Simulation summary

At the r²SCAN level, orthorhombic YAuS2 in Pnma shows an E_f of -1.51 eV atom⁻¹. According to r²SCAN, Sr2AgZn2 in C2/m has an E_f of -0.24 eV atom⁻¹. At the r²SCAN level, Ba3MgGe2O8 in P-3 shows an E_f of -2.68 eV atom⁻¹. According to r²SCAN, monoclinic Zr3Rh4As4 in Pm has an E_f of -0.96 eV atom⁻¹. According to r²SCAN, hexagonal Tc3Ir in P6_3/mmc has an E_f of -0.25 eV atom⁻¹. According to r²SCAN, monoclinic MgInAl in C2/m has an E_f of -0.01 eV atom⁻¹. According to r²SCAN, monoclinic K2W2O7 in P2_1/c has an E_f of -2.40 eV atom⁻¹. At the r²SCAN level, tetragonal FeNi5As in P4/mmm shows an E_f of -0.14 eV atom⁻¹. At the r²SCAN level, trigonal BaPdNpO6 in P-31c shows an E_f of -2.28 eV atom⁻¹. According to r²SCAN, monoclinic Ti2BiSe in P2_1/c has an E_f of -0.72 eV atom⁻¹. According to r²SCAN, orthorhombic V3Cr5 in Cmmm has an E_f of 0.03 eV atom⁻¹. According to r²SCAN, monoclinic Y3AgZn3 in C2/m has an E_f of -0.33 eV atom⁻¹. According to r²SCAN, orthorhombic SrMg2In6 in Immm has an E_f of -0.25 eV atom⁻¹. At the r2SCAN+rVV10 level, triclinic C14H18N2OS in P-1 shows an E_f of -0.11 eV atom⁻¹. According to r2SCAN+rVV10, Rb2AuVSe4 in Fddd has an E_f of -0.97 eV atom⁻¹. At the r²SCAN level, orthorhombic Sr5Au2Ge2 in Cmce shows an E_f of -0.68 eV atom⁻¹. At the r²SCAN level, rhombohedral K2ZrW3O12 in R-3m shows an E_f of -2.56 eV atom⁻¹. At the r²SCAN level, orthorhombic Ga3Al2P3S3 in Pmm2 shows an E_f of -0.81 eV atom⁻¹. According to r²SCAN, Mg16IrAl12 in R3m has an E_f of -0.06 eV atom⁻¹. According to r²SCAN, monoclinic Rb3TlIn2O6 in C2/m has an E_f of -1.53 eV atom⁻¹. At the r²SCAN level, orthorhombic CaZn3In in Cmme shows an E_f of -0.29 eV atom⁻¹. At the r²SCAN level, cubic LaAg4Al in F-43m shows an E_f of -0.18 eV atom⁻¹. According to r²SCAN, monoclinic La3Pd2Sn4 in C2/m has an E_f of -0.90 eV atom⁻¹. At the r2SCAN+U level, rhombohedral LiCo(CO3)2 in R-3 shows an E_f of -1.61 eV atom⁻¹.